When Sn3GeO8 [Pmmm] is calculated with PBE+D3(BJ) (remark: doubtful: it includes the strain energy of another functional's geometry), the energy relative to the Immm ordering is 18.12 meV per atom.
When InY2N3 [C2/c] is calculated with rev-vdW-DF2 (remark: doubtful: it includes the strain energy of another functional's geometry), the energy relative to the Immm ordering is 1.782 meV per atom.
We ran LDA+U on SnTiSi2O8 [Pmmm] (remark: doubtful: it includes the strain energy of another functional's geometry) and found that its energy relative to the Immm ordering is 9.809 meV per atom.
When NbTa2C3 [C2/c] is calculated with GGA-PBEsol (remark: doubtful: it includes the strain energy of another functional's geometry), the energy relative to the Immm ordering is 0.578 meV per atom.